PbSbAsO6 (space group P-31c, #163), biaxial ε∥ = -2.4%, (0001) plane; HSE06@PBE; computed band gap 3.66 eV